We ran r2SCAN+U on Rb2Fe(SO4)F2 (P21/m) (remark: the magnetic order is undecided) and found that its largest local moment is 3.47 μ_B, its μ_0M_s is 0.28 T and its min(E_non-FM) − E_FM is 0.0 meV per magnetic atom.
When NaNiAlO4 (P2/m) is calculated with HSE, the calculated direct gap E_g^dir is 2.56 eV.
When GdSeS (Cmce) is calculated with r2SCAN+D3, the largest local moment is 6.96 μ_B, the μ_0M_s is 0.00 T and the min(E_non-FM) − E_FM is -1 meV per magnetic atom.
When YScAs (I4/mmm) is calculated with GGA-PBE, the formation enthalpy is -1.03 eV/atom.
When Pa3UN6 (P3m1) is calculated with GGA-PBE, the formation enthalpy is -1.56 eV/atom.
When CsOsO3 (P63/mmc) is calculated with r²SCAN, the largest local moment is 0.93 μ_B, the μ_0M_s is 0.00 T and the min(E_non-FM) − E_FM is -181 meV per magnetic atom.
We ran r2SCAN+rVV10 on BiAuSe2 (R-3m) and found that its mean atomic volume is 23.9 Å^3/atom.
We ran r2SCAN+rVV10 on Mn2PtBe2 (I4/mmm) and found that its mass per unit volume is 9.13 g/cm^3, its energy relative to competing phases is 156 meV atom⁻¹, its cohesive energy (E_coh) is 4.48 eV/atom and its density of states at the Fermi energy is 0.47 per eV per atom.
We ran r2SCAN+U on Li3Ni2TaO6 (Fddd) and found that its mean atomic volume is 9.2 Å^3/atom.
We ran r2SCAN+rVV10 on Na2MgGeS4 (Pc) and found that its mass per unit volume is 2.60 g/cm^3 and its cohesive energy (E_coh) is 3.70 eV/atom.
We ran GGA-PBE on Fe2NiSi6 (Cmmm) and found that its mass per unit volume is 4.90 g/cm^3, its energy relative to competing phases is 104 meV atom⁻¹, its cohesive energy (E_coh) is 4.97 eV/atom and its density of states at the Fermi energy is 0.41 per eV per atom.
When GdScF6 (Fm-3m) is calculated with r²SCAN (remark: the magnetic order is undecided), the magnetic moment is 0.88 Bohr magnetons per atom.
We ran AFQMC on cohesion (against r2SCAN) on NaLi2N (P63/mmc) and found that its change in cohesive energy on going from DFT to auxiliary-field QMC is 0.06 eV/atom.
When Mn2Os (Fd-3m) is calculated with GGA-PBE, the formation enthalpy is 0.05 eV/atom.
We ran r²SCAN on RhPSe (Pca21) (nonmagnetic calculation) and found that its formation enthalpy is -0.76 eV/atom.
We ran r2SCAN+U+rVV10 on CoMoI6 (P1) and found that its magnetic moment is 0.62 Bohr magnetons per atom.